DFT results

We ran r2SCAN on C14 Laves phase TaFe$_{2}$ and found that its Fermi-level density of states is 0.84 per eV per atom.

When Sc$_{3}$CoIr$_{2}$Sn$_{3}$ [P$\bar{6}$2m] is calculated with r2SCAN, the Fermi-level density of states is 0.33 per eV per atom.

When Au8Ga2Sn [C2/m] is calculated with r2SCAN, the Fermi-level density of states is 0.30 per eV per atom.

We ran r2SCAN on Nb$_{3}$GaC$_{2}$ [P6$_{3}$/mmc] and found that its Fermi-level density of states is 0.26 per eV per atom.

When RhCu$_{2}$Zn$_{6}$ [C2/m] is calculated with r2SCAN, the Fermi-level density of states is 0.26 per eV per atom.

We ran r2SCAN on CaFeNiP$_{2}$ [I$\bar{4}$m2] and found that its Fermi-level density of states is 0.36 per eV per atom.

When Cu$_{2}$Ag$_{5}$ [I4/mmm] is calculated with r2SCAN, the Fermi-level density of states is 0.27 per eV per atom.

When Ba2RhAuGe [P4/nmm] is calculated with r2SCAN, the Fermi-level density of states is 0.73 per eV per atom.

When Ba$_{6}$Sr$_{2}$Ag [P$\bar{6}$m2] is calculated with r2SCAN, the Fermi-level density of states is 0.76 per eV per atom.

When HfTi2MnCo8 [R3m] is calculated with r2SCAN, the Fermi-level density of states is 0.79 per eV per atom.

When ScMn$_{4}$Ge$_{6}$ [I$\bar{4}$2m] is calculated with r2SCAN, the Fermi-level density of states is 0.27 per eV per atom.

When Ir$_{2}$MnAl [P4/mmm] is calculated with r2SCAN, the Fermi-level density of states is 0.33 per eV per atom.